{"formula": "α-quartz silicon dioxide", "case": "Cu–Zr complex (Cu_i–Zr_Si), charge 0, spin 1/2, about C1 symmetry, nucleus: Zr with 4 O at 1.93 to 2.00 Å and 1 Cu at 2.61 Å, part of the defect, 2.61 Å from the atom with the most spin", "xc": "r2SCAN on HSE06 geometries", "remark": "this charge is never the stable one", "integrated spin magnetization in the atom's Voronoi volume [electrons]": 0.204}
{"formula": "cleavage of the Ti–O bond by aqueous HF2⁻ in the Ti(OH)2F-OTi(OH)3 cluster model of TiO2", "case": "extra explicit waters: 3, etchant: 1 M, path: new group binds to the metal first", "xc": "LC-ωPBE-D3(BJ)/SMD//B3LYP-D4", "remark": "this method missed its lab check; the change with temperature is unreliable; the metal has fewer neighbors than in many solids, so may react far more easily than its film; the metal may hold too few waters; ωB97M-V's barriers on metals are below measured ones; forms with a further bridge, which can be much lower, were left out", "log10 of the pseudo-first-order Eyring rate constant per bond in s⁻¹ at 80 °C and 1 mol/L etchant": 5.2}
{"formula": "wolfram (W)", "sg": "Im-3m", "case": "ordered substitutional alloy with Ru occupying 1/16 of the W sites, W15Ru (Pm-3m), neutral cell, [100] uniaxial tension with lateral and shear stresses relaxed", "xc": "r2SCAN", "d(W–W) (most elongated W–W bond, tensile strain ε = 12.5%) [Å]": 3.604, "d(W–W) (most elongated W–W bond, tensile strain ε = 13.4%) [Å]": 3.626, "d(W–W) (most elongated W–W bond, tensile strain ε = 15%) [Å]": 3.661, "d(W–W) (most elongated W–W bond, tensile strain ε = 17.5%) [Å]": 3.698}
{"formula": "H absorbed interstitially just under the (111) surface of Mo", "case": "1.9 H/nm², most stable site at a depth of 2.15–4.3 Å", "xc": "BEEF-vdW on rescaled rev-vdW-DF2 geometries", "H solution energy relative to half a gas-phase H2 molecule (negative if exothermic) [eV]": 0.64}